Simulation summary

## HfSbTe (space group Immm)
Boltzmann equation in r2SCAN results
remark: without scattering by electrons; metallic, and in good metals electrons carry most of the heat; the lattice part leaves out scattering by electrons, so may be too high
κL anisotropy (max/min) at 300 K from the r²SCAN phonon BTE: 1.56
smallest principal value of the lattice thermal conductivity tensor at 300 K from the Boltzmann transport equation with r²SCAN: 8.24 W m⁻¹ K⁻¹
isotropic average of the lattice thermal conductivity tensor at 300 K (Boltzmann transport, r2SCAN meta-GGA): 9.96 W m⁻¹ K⁻¹

## Ca4InO5 (space group I4/m), wavelength: 633, thickness: 10
DFT (PBEsol) results
plasma energy (minimum over polarisation directions): 0.63 eV
ratio of the second-largest to the largest principal plasma energy: 0.17
spectral width of the transparent region above the lowest plasmon frequency: 1.66 eV
spectral reflectance at 633 nm: 11 %
localized surface plasmon resonance quality factor −ε1/ε2 at 633 nm: 0.00
L* value: 43